Simulation summary

Task: estimate the PBEsol on HSE06 geometries result for F on O's site next to N on O's site in hexagonal La2O3 (space group P-3m1) (charge -1, spin 1/2, on the O site with 6 La at a mean 2.73 Å and the O site with 4 La at a mean 2.39 Å, about Cs symmetry, nucleus: La with 1 N at 2.30 Å and 6 O at 2.38 to 2.83 Å, 6.69 Å from the atom with the most spin) (remark: hardly checked against measurements for such a metal; this charge is never the stable one; the defect's images may have set the spin's place; the orbital term is left out, and may be large; the isotropic part lacks core polarization).
Answer: A_iso(¹³⁹La) 26.4 MHz and axial component T of the ¹³⁹La A-tensor (A∥ = a_iso + 2T) -0.61 MHz